Compound	Case	Theory	Remark	Height of S relative to the top atomic plane of the clean surface [Å]	Closest sulfur–aluminum contact distance [Å]	Closest sulfur–rhodium contact distance [Å]	QTAIM charge of S [e]
TS for S penetration into the Al/Rh-terminated RhAl(110) surface	S coverage 1.3 nm⁻², path between the lowest-energy surface site and the lowest-energy site at 2.15–4.3 Å depth	rev-vdW-DF2	the saddle leads to a state with a displaced host atom	-2.73	2.16	2.17	-1.16